According to DD-RSH-CAM, K$_6$Mg$_3$H$_4$F$_8$ (space group I$\bar{4}$m2, no. 119) has a computed band gap of 7.37 eV.

At the an optimally tuned hybrid with spin-orbit coupling level, LiBSe$_2$ (space group I$\bar{4}$2d, no. 122) shows a computed band gap of 3.27 eV.

According to hybrid DFT (HSE06), BaHfS3 (space group R-3) has a computed band gap of 3.51 eV.

At the DFT (r2SCAN) level, Nb$_2$Ru$_6$B (space group Fm$\bar{3}$m, no. 225) shows a computed band gap of 0.00 eV.

According to DD-RSH-CAM with spin-orbit coupling, ordered GeSe$_{0.875}$S$_{0.125}$ (space group P$\bar{1}$, no. 2) has a computed band gap of 1.35 eV.

According to hybrid DFT (HSE06), SiS (space group Pmma, no. 51) has a computed band gap of 0.95 eV.

According to DFT (r2SCAN), CaYHf$_2$N$_4$ (space group P2/m, no. 10) has a computed band gap of 0.00 eV.

According to hybrid DFT (HSE06), KIrTe$_2$ (space group R$\bar{3}$m, no. 166) has a computed band gap of 1.58 eV.

At the hybrid DFT (HSE06) level, ErCuO$_2$ (space group P6$_3$/mmc, no. 194) (remark: 4f levels left out) shows a computed band gap of 3.99 eV.

According to hybrid DFT (HSE06), Ba$_4$As$_2$Se (space group I$\bar{4}$2d, no. 122) has a computed band gap of 1.80 eV.

According to hybrid DFT (HSE06), Ga2TaNb3O12 (space group C2/m) has a computed band gap of 1.51 eV.

At the SCAN level, CaPt$_6$O$_8$ (space group Pm$\bar{3}$, no. 200) shows a computed band gap of 0.00 eV.

According to DFT (r2SCAN), TiRu$_6$Ga$_5$ (space group Cmmm, no. 65) has a computed band gap of 0.00 eV.

At the DD-RSH-CAM with spin-orbit coupling level, ordered CdSe$_{0.25}$S$_{0.75}$ (space group P$\bar{4}$3m, no. 215) shows a computed band gap of 2.41 eV.

At the DD-r2SCANH with spin-orbit coupling level, Be$_4$AlAsSe$_4$ (space group I$\bar{4}$, no. 82) shows a computed band gap of 3.14 eV.

At the hybrid DFT (HSE06) level, Li3Ti4Ir4CuSi4 (space group P-43m) shows a computed band gap of 1.28 eV.

As measured, Lu2ZnS4 (olivine type, Pnma) has a band gap of 3.7 eV. At the hybrid DFT (HSE06) level, Lu2ZnS4 (space group P-3m1) shows a computed band gap of 1.88 eV.

According to r2SCAN+rVV10, Tl$_2$O (space group R$\bar{3}$m, no. 166) has a computed band gap of 0.79 eV.

According to r2SCAN+rVV10, PbSiF$_6$ (space group C2/c, no. 15) has a computed band gap of 6.55 eV.

According to hybrid DFT (HSE06), PbGeTeS (space group R3m, no. 160) has a computed band gap of 0.99 eV.

At the hybrid DFT (HSE06) level, Si(CN$_2$)$_2$ (space group Pn$\bar{3}$m, no. 224) shows a computed band gap of 5.57 eV.

According to HSE06 with spin-orbit coupling, BeCdZn2P4 (space group P21) has a computed band gap of 1.13 eV.

At the hybrid DFT (HSE06) level, Li$_3$LaBi$_2$Te$_2$O$_{12}$ (space group I4$_1$/acd, no. 142) shows a computed band gap of 4.25 eV.

According to r2SCAN+U, K6AlVO6 (space group Cm) has a computed band gap of 0.96 eV.

According to DFT (r2SCAN), LuOSe (space group C2/m, no. 12) has a computed band gap of 1.53 eV.

According to hybrid DFT (HSE06), LaIrO$_3$ (space group Pnma, no. 62) has a computed band gap of 2.30 eV.

According to vdW-DF3-opt2, WMo3As8Te8 (space group P3m1) has a computed band gap of 0.37 eV.

As measured, SnSe2 (P-3m1) has a band gap of 1.02 eV. At the G0W0 with spin-orbit coupling level, SnSe2 (space group R-3m) shows a computed band gap of 1.15 eV.

According to hybrid DFT (HSE06), ZnInSbTe (space group R3m, no. 160) has a computed band gap of 1.03 eV.

According to r2SCANh, PbSc$_2$O$_4$ (space group Pnma, no. 62) has a computed band gap of 3.60 eV.

At the DFT (r2SCAN) level, Cd$_3$Sb$_2$O$_8$ (space group I4$_1$/a, no. 88) shows a computed band gap of 1.25 eV.

At the r2SCAN+U level, TlPb2Mg2V3O12 (space group I41/acd) shows a computed band gap of 2.25 eV.